Computed values

formula, symmetry, case, method, result
BiAlB2O6, C2, -, SevenNet-0 (machine-learned potential), bulk modulus 26 GPa
In5N4P(11-20) slab, R3m, film thickness 3.6 Å, HSE06, electron affinity 3.8 eV
Pt5Cu2Ga, Pbam, -, r2SCAN+rVV10+SOC, density of states within about 0.4 eV of the Fermi level 0.610 states/eV per atom
Mo3ReS6Te2, P1, "As_S center (site 6 of 6), site fraction 1/12", rVV10, density of states within about 0.4 eV of the Fermi level 0.266 states/eV per atom